Calculated properties

Hf₂Zr₅B₄N₄ [R3̄m] by r²SCAN => enthalpy of formation -1.47 eV atom⁻¹
LiCdBi [F4̄3m] by r2SCAN+rVV10 => enthalpy of formation -0.33 eV atom⁻¹
Sr₃Pr₄O₉ [P3̄m1] by r²SCAN => enthalpy of formation -3.34 eV atom⁻¹
Lu₅Cu₄Zr₁₀N₂₀ [C2/m] by r²SCAN => enthalpy of formation -1.54 eV atom⁻¹
Zn₅Se₄S [R3m] by r²SCAN => enthalpy of formation -0.87 eV atom⁻¹
Cs₂₄Sn₇Sb₂Te₂₃ [P1], no spin by HSEsol => enthalpy of formation -0.94 eV atom⁻¹
La₂O₂Te (lanthanum oxytelluride) [I4/mmm] by BEEF-vdW => enthalpy of formation -3.04 eV atom⁻¹
C11b TaNi₂ by r²SCAN => enthalpy of formation -0.32 eV atom⁻¹
VMoO₅ (vanadyl molybdate) [P4/n] by r2SCAN+rVV10 => enthalpy of formation -2.34 eV atom⁻¹
(H₃O)NH₄Ge₂Cl₆ [R3] by r2SCAN+rVV10 => enthalpy of formation -0.86 eV atom⁻¹
Lu₃TaV₇SiO₂₄ [P1] by HSE => enthalpy of formation -2.83 eV atom⁻¹
PbCu2O3 [Pmmn] by HSE => enthalpy of formation -0.75 eV atom⁻¹